MgRh3Zn2O8 in R-3m
functional: r2SCAN
density of electronic states g(E) within roughly 0.4 eV on either side of the Fermi level: 0.439 states/eV per atom

Y2Pd9Te in P4/mmm
functional: BEEF-vdW
density of electronic states g(E) within roughly 0.4 eV on either side of the Fermi level: 0.503 states/eV per atom

Sr3Ir4Sn4 in I-42m, neutral strontium vacancy (V_Sr), 33-atom supercell
functional: PBEsol
density of electronic states g(E) within roughly 0.4 eV on either side of the Fermi level: 0.515 states/eV per atom

NiAu4Zn3 in P4/mmm
functional: HSE06
density of electronic states g(E) within roughly 0.4 eV on either side of the Fermi level: 0.278 states/eV per atom

Pt3Se4 in I41/amd, nickel atom occupying a platinum lattice site (Ni_Pt) (6-fold site), substitution level 1/12
functional: HISS
density of electronic states g(E) within roughly 0.4 eV on either side of the Fermi level: 0.192 states/eV per atom

Ti2WMn3 in P4/mmm, Fe substituting for Mn (8-fold site), 16.7% Fe
functional: r2SCAN
remark: doubtful: the average over energy may be far from the value at the Fermi level itself, and can even change the other way
density of electronic states g(E) within roughly 0.4 eV on either side of the Fermi level: 0.540 states/eV per atom

NbPd14Ag in P4/mmm, neutral Nb-on-Pd antisite (site 5 of 5), 32-atom cell
functional: r2SCAN
density of electronic states g(E) within roughly 0.4 eV on either side of the Fermi level: 0.760 states/eV per atom

ZrNbRuC in P-6m2, Ti substituting for Nb, 1 in 8
functional: r2SCAN
density of electronic states g(E) within roughly 0.4 eV on either side of the Fermi level: 0.581 states/eV per atom

V2MoAl in P42/mmc
functional: BEEF-vdW
density of electronic states g(E) within roughly 0.4 eV on either side of the Fermi level: 1.220 states/eV per atom

Y3AsS2 in Immm, neutral boron interstitial defect (B_i), 30-atom supercell
functional: LDA
density of electronic states g(E) within roughly 0.4 eV on either side of the Fermi level: 0.367 states/eV per atom

Sc2IrNiPt2 in C2/m
functional: r2SCAN
density of electronic states g(E) within roughly 0.4 eV on either side of the Fermi level: 0.794 states/eV per atom
modulus of rigidity (Hill average): 84.22 GPa
polycrystalline Young's modulus (Hill): 221.1 GPa
Poisson's ratio (Voigt–Reuss–Hill average): 0.313
longitudinal wave velocity of the polycrystalline aggregate: 4.956 km/s
speed of sound (shear waves, polycrystal): 2.588 km/s

L12 AuCu3 in Pm-3m, Fe substituting for Au, 1 in 8
functional: PBEsol
density of electronic states g(E) within roughly 0.4 eV on either side of the Fermi level: 0.361 states/eV per atom
spin polarization around the Fermi energy: -21.08 %
highest spin magnetic moment among all atomic sites: 2.580 μ_B

cubic perovskite BaNbO3 in Pm-3m, cadmium atom occupying a niobium lattice site (Cd_Nb), substitution level 1/8
functional: WC
density of electronic states g(E) within roughly 0.4 eV on either side of the Fermi level: 0.277 states/eV per atom

Ti3AgCu4 in Pmm2, neutral Ag vacancy, 32-atom cell
functional: r2SCAN+SOC
density of electronic states g(E) within roughly 0.4 eV on either side of the Fermi level: 0.797 states/eV per atom

Ta5Mo4 in P-3m1, vanadium atom occupying a tantalum lattice site (site 3 of 3), substitution level 1/20
functional: r2SCAN+SOC
density of electronic states g(E) within roughly 0.4 eV on either side of the Fermi level: 0.800 states/eV per atom

CuInCrS4 in Imma
functional: PBEsol
density of electronic states g(E) within roughly 0.4 eV on either side of the Fermi level: 0.560 states/eV per atom
spin polarization around the Fermi energy: 52.21 %
highest spin magnetic moment among all atomic sites: 2.450 μ_B

CoNiGe in Pmc21, neutral nickel antisite on the germanium site (Ni_Ge) (next to 3 Co and 7 Ni), 24-atom supercell
functional: HISS
density of electronic states g(E) within roughly 0.4 eV on either side of the Fermi level: 0.220 states/eV per atom
spin polarization around the Fermi energy: 10.35 %
total magnetic moment per cell: 14.94 μ_B
highest spin magnetic moment among all atomic sites: 1.867 μ_B

Ca2Rh2As in P-1, phosphorus atom occupying an arsenic lattice site (P_As), substitution level 1/6
functional: PBEsol
density of electronic states g(E) within roughly 0.4 eV on either side of the Fermi level: 0.363 states/eV per atom

L21 Co2FeAl, silver atom occupying an iron lattice site (Ag_Fe), substitution level 1/8
functional: MVS
density of electronic states g(E) within roughly 0.4 eV on either side of the Fermi level: 0.580 states/eV per atom
spin polarization around the Fermi energy: -40.87 %
total magnetic moment per cell: 40.91 μ_B
highest spin magnetic moment among all atomic sites: 3.004 μ_B

TaPt9Ga2 in P4/mmm, neutral gallium vacancy (V_Ga), 24-atom supercell
functional: HISS
density of electronic states g(E) within roughly 0.4 eV on either side of the Fermi level: 0.424 states/eV per atom

ordered Hf0.5Ti0.5As0.5P0.5 in P-6m2, zirconium atom occupying a hafnium lattice site (Zr_Hf), substitution level 1/8
functional: LDA
density of electronic states g(E) within roughly 0.4 eV on either side of the Fermi level: 0.355 states/eV per atom

Mo2CrIr5 in Amm2, neutral molybdenum antisite on the iridium site (Mo_Ir) (site 2 of 3), 32-atom supercell
functional: HSE06
density of electronic states g(E) within roughly 0.4 eV on either side of the Fermi level: 0.492 states/eV per atom

Nb5WC3 in P3m1, Zr substituting for W, 1 in 4
functional: PBEsol
density of electronic states g(E) within roughly 0.4 eV on either side of the Fermi level: 0.483 states/eV per atom

Hf2NbSe2Te4 in P3m1
functional: HSE06+D3(BJ)
density of electronic states g(E) within roughly 0.4 eV on either side of the Fermi level: 0.286 states/eV per atom